First-principles data

[harmonic transition-state theory on optB88-vdW//rev-vdW-DF2] reaction Rh(acac)(CO)* → Rh(acac)* + CO* on Rh(111), acac: acetylacetonate (remark: the same calculation in rev-vdW-DF2 missed its lab check on barriers): base-10 logarithm of the forward reaction rate constant in s⁻¹ at 200 °C = 7.9, base-10 logarithm of the forward reaction rate constant in s⁻¹ at 300 °C = 8.9, base-10 logarithm of the forward reaction rate constant in s⁻¹ at 400 °C = 9.5, log10 of the backward rate constant in site⁻¹ s⁻¹ at 300 °C and unit coverages = 12.4
[harmonic transition-state theory on RPBE//rev-vdW-DF2] decomposition of surface-bound Ni(CH₂CHCH₂) to Ni* and CH₂CHCH₂* on Al/Ni-terminated NiAl (110): base-10 logarithm of the forward reaction rate constant in s⁻¹ at 200 °C = -4.4, base-10 logarithm of the forward reaction rate constant in s⁻¹ at 300 °C = -1.6, base-10 logarithm of the forward reaction rate constant in s⁻¹ at 400 °C = 0.3, log10 of the backward rate constant in site⁻¹ s⁻¹ at 300 °C and unit coverages = 8.5
[harmonic transition-state theory on rev-vdW-DF2] surface reaction Ru(acac)2(ads) + H(ads) → Ru(acac)(ads) + Hacac(ads) on Ru(10-11), Hacac: acetylacetone (enol), acac: acetylacetonate (remark: this method missed its lab check on barriers; only an estimate, as no saddle converged): log10(k_f/s⁻¹) at 200 °C, per site at unit coverages = -5.7, log10(k_f/s⁻¹) at 300 °C, per site at unit coverages = -2.1, log10(k_f/s⁻¹) at 400 °C, per site at unit coverages = 0.4
[harmonic transition-state theory on RPBE//rev-vdW-DF2] splitting of MoO(C₆H₆)* into co-products MoO* and C₆H₆* on the (321) face of molybdenum (remark: no saddle was found on the path): base-10 logarithm of the forward reaction rate constant in s⁻¹ at 200 °C = 9.6, base-10 logarithm of the forward reaction rate constant in s⁻¹ at 300 °C = 10.4, base-10 logarithm of the forward reaction rate constant in s⁻¹ at 400 °C = 11.0, log10 of the backward rate constant in site⁻¹ s⁻¹ at 300 °C and unit coverages = 10.9
[harmonic transition-state theory on r2SCAN+rVV10//rev-vdW-DF2] reaction MoCp(NH)* → Mo(Cp)* + NH* on Mo/N-terminated β-Mo2N(001) (remark: the same calculation in rev-vdW-DF2 missed its lab check on barriers): base-10 logarithm of the forward reaction rate constant in s⁻¹ at 200 °C = 1.4, base-10 logarithm of the forward reaction rate constant in s⁻¹ at 300 °C = 3.5, base-10 logarithm of the forward reaction rate constant in s⁻¹ at 400 °C = 5.0, log10 of the backward rate constant in site⁻¹ s⁻¹ at 300 °C and unit coverages = 8.5
[harmonic transition-state theory on r2SCAN+rVV10//rev-vdW-DF2] the reaction cyclo[CH2CHCHCHCHCH]* → C6H6* + H* on Al-terminated RuAl(100) (remark: the same calculation in rev-vdW-DF2 missed its lab check on barriers): base-10 logarithm of the forward reaction rate constant in s⁻¹ at 200 °C = 5.7, base-10 logarithm of the forward reaction rate constant in s⁻¹ at 300 °C = 7.2, base-10 logarithm of the forward reaction rate constant in s⁻¹ at 400 °C = 8.3, log10 of the backward rate constant in site⁻¹ s⁻¹ at 300 °C and unit coverages = 5.6
[harmonic transition-state theory on r2SCAN+rVV10//rev-vdW-DF2] H atom transfer from adsorbed HCHO to the Al-terminated Al₃Ti(110) surface, leaving HCO* (remark: the same calculation in rev-vdW-DF2 missed its lab check on barriers): base-10 logarithm of the forward reaction rate constant in s⁻¹ at 200 °C = 5.9, base-10 logarithm of the forward reaction rate constant in s⁻¹ at 300 °C = 7.2, base-10 logarithm of the forward reaction rate constant in s⁻¹ at 400 °C = 8.2, log10 of the backward rate constant in site⁻¹ s⁻¹ at 300 °C and unit coverages = 9.7, log10 of the reaction probability per incident gas molecule at 300 °C = 0.0
[harmonic transition-state theory on optB88-vdW//rev-vdW-DF2] splitting of WO(C₂H₄)F₃* into co-products WOF₃* and C₂H₄* on the (110) face of tungsten (remark: the same calculation in rev-vdW-DF2 missed its lab check on barriers): base-10 logarithm of the forward reaction rate constant in s⁻¹ at 200 °C = 10.0, base-10 logarithm of the forward reaction rate constant in s⁻¹ at 300 °C = 10.6, base-10 logarithm of the forward reaction rate constant in s⁻¹ at 400 °C = 11.0, log10 of the backward rate constant in site⁻¹ s⁻¹ at 300 °C and unit coverages = 3.2
[harmonic transition-state theory on r2SCAN+rVV10//rev-vdW-DF2] Ni(CH₂CHCH₂)₂_ad → Ni(CH₂CHCH₂)(CH₂CHCH)_ad + H_ad on δ-Ni₂Si (100) (Ni-terminated, axes b < a < c) (remark: the same calculation in rev-vdW-DF2 missed its lab check on barriers): base-10 logarithm of the forward reaction rate constant in s⁻¹ at 200 °C = 7.9, base-10 logarithm of the forward reaction rate constant in s⁻¹ at 300 °C = 8.8, base-10 logarithm of the forward reaction rate constant in s⁻¹ at 400 °C = 9.5, log10 of the backward rate constant in site⁻¹ s⁻¹ at 300 °C and unit coverages = 8.3, log10 of the reaction probability per incident gas molecule at 300 °C = 0.0
[harmonic transition-state theory on RPBE//rev-vdW-DF2] reaction of adsorbed Cp with adsorbed atomic O to form adsorbed cyclo[CCHCHCHCH] and adsorbed OH on Ir(211): log10(k_f/s⁻¹) at 200 °C, per site at unit coverages = -8.3, log10(k_f/s⁻¹) at 300 °C, per site at unit coverages = -4.6, log10(k_f/s⁻¹) at 400 °C, per site at unit coverages = -1.9, log10 of the backward rate constant in site⁻¹ s⁻¹ at 300 °C and unit coverages = 1.7
[harmonic transition-state theory on rev-vdW-DF2] the reaction Ta(NH)F5* + H* → Ta(NH)F4* + HF* on N-terminated ε-TaN(10-11) (remark: this method missed its lab check on barriers; freeing the products takes more than this barrier; the barrier may be far too high, as the path may not begin at the reactant's lowest pose; only an estimate, as no saddle converged; a reactant or product has no intact minimum): log10(k_f/s⁻¹) at 200 °C, per site at unit coverages = -2.5, log10(k_f/s⁻¹) at 300 °C, per site at unit coverages = 0.1, log10(k_f/s⁻¹) at 400 °C, per site at unit coverages = 2.0
[harmonic transition-state theory on optB88-vdW//rev-vdW-DF2] dissociation of SiHI₂* into SiHI* and I* on Si-terminated hexagonal MoSi₂(10-11) (remark: the same calculation in rev-vdW-DF2 missed its lab check on barriers; the surface itself rearranges; an adsorbate has partly split): base-10 logarithm of the forward reaction rate constant in s⁻¹ at 200 °C = 11.7, base-10 logarithm of the forward reaction rate constant in s⁻¹ at 300 °C = 11.9, base-10 logarithm of the forward reaction rate constant in s⁻¹ at 400 °C = 12.0
[harmonic transition-state theory on r2SCAN+rVV10//rev-vdW-DF2] dissociation of SiH₃Cl* into SiH₃* and Cl* on the Si-terminated CoSi₂(111) surface precovered with 16.1 Si atoms/nm², 1.12 nm² surface supercell (remark: the same calculation in rev-vdW-DF2 missed its lab check on clean surfaces' barriers): base-10 logarithm of the forward reaction rate constant in s⁻¹ at 200 °C = 3.7, base-10 logarithm of the forward reaction rate constant in s⁻¹ at 300 °C = 5.1, base-10 logarithm of the forward reaction rate constant in s⁻¹ at 400 °C = 6.1, log10 of the backward rate constant in site⁻¹ s⁻¹ at 300 °C and unit coverages = -4.6, log10 of the reaction probability per incident gas molecule at 300 °C = -7.5
[harmonic transition-state theory on r2SCAN+rVV10//rev-vdW-DF2] the reaction CH2CHCH2* → CH2CHCH* + H* on Co/Si-terminated CoSi(100) precovered with 13.7 Si per nm², 1.17 nm² cell (remark: the same calculation in rev-vdW-DF2 missed its lab check on clean surfaces' barriers; the surface itself rearranges; the layer rearranges into a higher form than its reference, and a lower one may exist; the barrier may be far too high, as the path may not begin at the reactant's lowest pose; the slab's lower magnetic state isn't used): base-10 logarithm of the forward reaction rate constant in s⁻¹ at 200 °C = -7.7, base-10 logarithm of the forward reaction rate constant in s⁻¹ at 300 °C = -3.9, base-10 logarithm of the forward reaction rate constant in s⁻¹ at 400 °C = -1.2
[harmonic transition-state theory on rev-vdW-DF2] SiBrCl_ads → SiBr_ads + Cl_ads on silicon-terminated tetragonal WSi₂(112) (remark: this method missed its lab check on barriers): base-10 logarithm of the forward reaction rate constant in s⁻¹ at 200 °C = 9.5, base-10 logarithm of the forward reaction rate constant in s⁻¹ at 300 °C = 10.0, base-10 logarithm of the forward reaction rate constant in s⁻¹ at 400 °C = 10.4, log10 of the backward rate constant in site⁻¹ s⁻¹ at 300 °C and unit coverages = 7.5
[harmonic transition-state theory on rev-vdW-DF2] the reaction Ti(N(CH3)2)(NH2)* → Ti(N(CH3)2)* + NH2* on N/Ti-terminated TiN(100) (remark: this method missed its lab check on barriers; the saddle has no imaginary mode on a rigid slab): base-10 logarithm of the forward reaction rate constant in s⁻¹ at 200 °C = -9.5, base-10 logarithm of the forward reaction rate constant in s⁻¹ at 300 °C = -5.6, base-10 logarithm of the forward reaction rate constant in s⁻¹ at 400 °C = -2.9, log10 of the backward rate constant in site⁻¹ s⁻¹ at 300 °C and unit coverages = 10.5
[harmonic transition-state theory on RPBE//rev-vdW-DF2] reaction CHNH2* → CHNH* + H* on Si-terminated ZrSi2(021) (axes c < a < b): base-10 logarithm of the forward reaction rate constant in s⁻¹ at 200 °C = 5.6, base-10 logarithm of the forward reaction rate constant in s⁻¹ at 300 °C = 6.9, base-10 logarithm of the forward reaction rate constant in s⁻¹ at 400 °C = 7.8, log10 of the backward rate constant in site⁻¹ s⁻¹ at 300 °C and unit coverages = 3.0
[harmonic transition-state theory on RPBE//rev-vdW-DF2] SiBr₂Cl₂* decomposition to SiBr₂Cl* + Cl* on the Si termination of C49-TiSi₂(021) in the a < c < b cell setting (remark: the reactant is unbound in this method, so this means little): base-10 logarithm of the forward reaction rate constant in s⁻¹ at 200 °C = 2.9, base-10 logarithm of the forward reaction rate constant in s⁻¹ at 300 °C = 4.6, base-10 logarithm of the forward reaction rate constant in s⁻¹ at 400 °C = 5.8
[harmonic transition-state theory on rev-vdW-DF2] CH₃NH₂(ads) → CH₃(ads) + NH₂(ads) on PtSi(011) with Si termination, axes b < a < c (remark: this method missed its lab check on barriers): base-10 logarithm of the forward reaction rate constant in s⁻¹ at 200 °C = -3.5, base-10 logarithm of the forward reaction rate constant in s⁻¹ at 300 °C = -0.5, base-10 logarithm of the forward reaction rate constant in s⁻¹ at 400 °C = 1.6, log10 of the backward rate constant in site⁻¹ s⁻¹ at 300 °C and unit coverages = -13.6, log10 of the reaction probability per incident gas molecule at 300 °C = -4.9
[harmonic transition-state theory on RPBE//rev-vdW-DF2] F atom transfer from adsorbed SiCl₃F to the Si-terminated Mo₅Si₃(110) surface, leaving SiCl₃* (remark: the reactant is unbound in this method, so this means little): base-10 logarithm of the forward reaction rate constant in s⁻¹ at 200 °C = 0.6, base-10 logarithm of the forward reaction rate constant in s⁻¹ at 300 °C = 2.6, base-10 logarithm of the forward reaction rate constant in s⁻¹ at 400 °C = 4.0
[harmonic transition-state theory on RPBE//rev-vdW-DF2] the reaction Sc(Me-amd)* + H* → Sc* + HMe-amd* on Sc/Si-terminated ScSi(010) (axes c < a < b), HMe-amd: N,N'-dimethylacetamidine, Me-amd: N,N'-dimethylacetamidinate (remark: the program warned about an electronic state): log10(k_f/s⁻¹) at 200 °C, per site at unit coverages = -14.0, log10(k_f/s⁻¹) at 300 °C, per site at unit coverages = -9.1, log10(k_f/s⁻¹) at 400 °C, per site at unit coverages = -5.6, log10 of the backward rate constant in site⁻¹ s⁻¹ at 300 °C and unit coverages = 10.0
[harmonic transition-state theory on rev-vdW-DF2] decomposition of surface-bound CH₂C(O)CHC(C)O to surface-bound CH₂C(O)CHCC and oxygen adatom on Co(0001) (remark: this method missed its lab check on barriers): base-10 logarithm of the forward reaction rate constant in s⁻¹ at 200 °C = 3.2, base-10 logarithm of the forward reaction rate constant in s⁻¹ at 300 °C = 5.0, base-10 logarithm of the forward reaction rate constant in s⁻¹ at 400 °C = 6.3, log10 of the backward rate constant in site⁻¹ s⁻¹ at 300 °C and unit coverages = -0.7
[harmonic transition-state theory on optB88-vdW//rev-vdW-DF2] reaction of adsorbed NH with adsorbed O to give adsorbed OH and adsorbed N on the (111) surface of NiSi terminated by both Ni and Si (remark: the same calculation in rev-vdW-DF2 missed its lab check on barriers; a much lower path may exist): log10(k_f/s⁻¹) at 200 °C, per site at unit coverages = 0.7, log10(k_f/s⁻¹) at 300 °C, per site at unit coverages = 2.9, log10(k_f/s⁻¹) at 400 °C, per site at unit coverages = 4.4, log10 of the backward rate constant in site⁻¹ s⁻¹ at 300 °C and unit coverages = 7.8
[harmonic transition-state theory on optB88-vdW//rev-vdW-DF2] AlI* → Al* + I* step on the (110) surface of RhAl with mixed Al/Rh termination (remark: the same calculation in rev-vdW-DF2 missed its lab check on barriers): base-10 logarithm of the forward reaction rate constant in s⁻¹ at 200 °C = 7.3, base-10 logarithm of the forward reaction rate constant in s⁻¹ at 300 °C = 8.2, base-10 logarithm of the forward reaction rate constant in s⁻¹ at 400 °C = 8.8, log10 of the backward rate constant in site⁻¹ s⁻¹ at 300 °C and unit coverages = 9.0, log10 of the reaction probability per incident gas molecule at 300 °C = 0.0
[harmonic transition-state theory on RPBE//rev-vdW-DF2] the reaction CHCHCHCCH* → CHCHCH* + CHC* on Hf/N-terminated HfN(100) (remark: the program warned about an electronic state): base-10 logarithm of the forward reaction rate constant in s⁻¹ at 200 °C = 1.3, base-10 logarithm of the forward reaction rate constant in s⁻¹ at 300 °C = 3.2, base-10 logarithm of the forward reaction rate constant in s⁻¹ at 400 °C = 4.6, log10 of the backward rate constant in site⁻¹ s⁻¹ at 300 °C and unit coverages = 7.3
[harmonic transition-state theory on RPBE//rev-vdW-DF2] dissociation of adsorbed OH into H and O adatoms on Si-terminated IrSi(011) (lattice constants b < a < c): base-10 logarithm of the forward reaction rate constant in s⁻¹ at 200 °C = -1.8, base-10 logarithm of the forward reaction rate constant in s⁻¹ at 300 °C = 0.7, base-10 logarithm of the forward reaction rate constant in s⁻¹ at 400 °C = 2.5, log10 of the backward rate constant in site⁻¹ s⁻¹ at 300 °C and unit coverages = 10.9
[harmonic transition-state theory on RPBE//rev-vdW-DF2] reaction SiCH₃(a) → CH₃(a) + Si(a) on TaSi₂(10-12) (Si termination): base-10 logarithm of the forward reaction rate constant in s⁻¹ at 200 °C = -4.5, base-10 logarithm of the forward reaction rate constant in s⁻¹ at 300 °C = -1.6, base-10 logarithm of the forward reaction rate constant in s⁻¹ at 400 °C = 0.6, log10 of the backward rate constant in site⁻¹ s⁻¹ at 300 °C and unit coverages = 2.4
[harmonic transition-state theory on rev-vdW-DF2] the reaction Ta(CH3)3Cl* + Al(CH3)2Cl2* → Ta(CH3)4Cl* + Al(CH3)Cl2* on Al-terminated Al3Ta(110) (remark: this method missed its lab check on barriers; the saddle is only one stage's, and another may be higher; DFT didn't follow the whole path): log10(k_f/s⁻¹) at 200 °C, per site at unit coverages = -9.5, log10(k_f/s⁻¹) at 300 °C, per site at unit coverages = -5.9, log10(k_f/s⁻¹) at 400 °C, per site at unit coverages = -3.4, log10 of the backward rate constant in site⁻¹ s⁻¹ at 300 °C and unit coverages = 0.1